Compound; System; Method; Remark; Minimum bond distance r_min(Si–O) [Å]; Maximum bond distance r_max(Si–O) [Å]; Si–F bond length to the adsorbate [Å]
amorphous SiO2 with 4.1 OH groups/nm²; "surface Si atom (bonded to 3 O, and to F of the adsorbate; level with the adsorbate-free surface's top heavy atom) beside adsorbed atomic F, θ = 0.69 nm⁻²"; r2SCAN+rVV10; "one small patch, and a learned potential made the glass; the surface is metastable, as it has a lower form; a bond of the surface opens"; 1.61; 1.62; 1.59